La3AlO [Pm-3m], (110) surface; r²SCAN+rVV10; E$_{surf}$ 1.31 J/m²